When Ca2Ru2BP2 in C2/m is calculated with r²SCAN, the average interband contribution to Im(ε) in the 800–2500 nm range is 14.

When Ba2As2TeO9 in P-1 is calculated with r²SCAN, the stiffness matrix element C45 is -4.6 GPa, the stiffness matrix element C46 is 6.5 GPa and the stiffness matrix element C56 is -3.2 GPa.